DFT results

formula, symmetry, system, method, density of states within about 0.4 eV of the Fermi level [states/eV per atom]
Ti3TaAl2N2, P3m1, "S dopant on a N site (next to 3 Ta and 3 Ti), site fraction 1/8", r2SCAN, 0.445
TiNbMo2Al12, I4/mmm, "neutral antisite Nb on the Al sublattice (next to 8 Al, 2 Mo, 1 Nb and 1 Ti), calculated in a cell of 32 atoms", LDA, 0.425